Simulation summary

According to r2SCAN+SOC, Cd substituting for Zn (14-fold site) in NbCu2Zn3 in P4/mmm (1 in 12) (remark: doubtful: it includes the strain energy of another functional's geometry) has a substitution energy of 0.52 eV. According to r2SCAN+rVV10, the Ge<sub>Zn</sub> defect in ZnSiO<sub>3</sub> ilmenite (1/8 substitution) has a substitution energy of 2.94 eV. At the r2SCAN+SOC level, the Cd<sub>Si</sub> defect in stishovite (SiO<sub>2</sub>) (1/16 substitution) (remark: doubtful: it includes the strain energy of another functional's geometry) shows a substitution energy of 10.89 eV. According to PBEsol, the Ag<sub>Pd</sub> defect (site 2 of 3) in Pd<sub>5</sub>AuAl<sub>6</sub> in P2/m (1/20 substitution) has a substitution energy of 1.61 eV. According to MACE-MPA-0 (machine-learned potential), the O<sub>S</sub> defect (site 2 of 4) in Cd<sub>8</sub>S<sub>4</sub>SeTe<sub>3</sub> in Pm (1/8 substitution) has a substitution energy of -0.39 eV. According to PBEsol, the Sn<sub>As</sub> defect (site 5 of 6) in In<sub>7</sub>As<sub>6</sub>Sb in P1 (1/12 substitution) has a substitution energy of 1.12 eV. According to r2SCAN+D3(BJ)-ATM, the As<sub>Se</sub> defect (next to 3 Ba, 2 Ca and 1 Sr) in Ba<sub>2</sub>SrCaSe<sub>4</sub> in P2/m (1/24 substitution) (remark: doubtful: it includes the strain energy of another functional's geometry) has a substitution energy of 3.06 eV. According to SCAN+rVV10, Ag substituting for Ti in Hf2NbTi2C5 in R-3m (1 in 8) (remark: doubtful: it includes the strain energy of another functional's geometry) has a substitution energy of 7.73 eV. At the SevenNet-0 (machine-learned potential) level, the P<sub>O</sub> defect in anatase (TiO<sub>2</sub>) (1/20 substitution) shows a substitution energy of 6.50 eV. According to PBEsol, the Te<sub>Sb</sub> defect (site 3 of 3) in ordered AlAs<sub>0.625</sub>Sb<sub>0.375</sub> in P1 (1/6 substitution) has a substitution energy of 0.27 eV. According to MACE-MPA-0 (machine-learned potential), Zr substituting for Sc in NaScP2S6 in Fdd2 (1 in 4) has a substitution energy of 0.49 eV. According to PET-OMAD-S (machine-learned potential), B substituting for Zn (site 2 of 2) in CdHg3Zn2S6 in P3m1 (1 in 6) has a substitution energy of 2.31 eV.